First-principles data

At the harmonic transition-state theory on rev-vdW-DF2 level, the reaction Ru(PhEt)(chd)* → Ru(PhEt)* + chd* on Ru(0001) precovered with 7.5 O per nm² (1.59 nm² cell, PhEt: ethylbenzene, chd: 1,3-cyclohexadiene) (remark: this method missed its lab check on clean surfaces' barriers; the path may rise further; any barrier to entering the layer is left out; only an estimate, as no saddle converged; may be too fast, as any rise to the separated fragments isn't counted) shows a log10 of the reaction probability per collision from the gas (300 °C, if the layer doesn't block it) of -4.3.

According to harmonic transition-state theory on RPBE//rev-vdW-DF2, the (CH3)3CNH2* → CH3C(CH2)(CH3)NH2* + H* step on iridium(111) carrying 2.5 preadsorbed N,N'-dimethylacetamidinate (Me-amd) ligands per nm² (1.61 nm² cell, Me-amd: N,N'-dimethylacetamidinate) (remark: any barrier to entering the layer is left out; may be too fast, as any rise to the separated fragments isn't counted) has a log10 of the reaction probability per collision from the gas (300 °C, if the layer doesn't block it) of -22.2.

At the harmonic transition-state theory on RPBE//rev-vdW-DF2 level, the reaction HCOOH* → CHOH* + O* on Mo(110) precovered with 2.3 (EtCp) per nm² (1.75 nm² cell) (remark: any barrier to entering the layer is left out) shows a log10 of the reaction probability per collision from the gas (300 °C, if the layer doesn't block it) of -6.9.

According to harmonic transition-state theory on r2SCAN+rVV10//rev-vdW-DF2, the reaction RhCl(PF3)2* → Rh(PF3)2* + Cl* on Rh(111) precovered with 11.4 Al per nm² (1.57 nm² cell) (remark: the same calculation in rev-vdW-DF2 missed its lab check on clean surfaces' barriers; the surface itself rearranges; counts from the reactant's rearranged layer; the top may be too high, as its layer is in a higher form than the reactant's; the search may have missed a lower arrangement of the layer; the slab's lower magnetic state isn't used; may be too fast, as any rise to the separated fragments isn't counted) has a log10 of the reaction probability per collision from the gas (300 °C) of 0.0.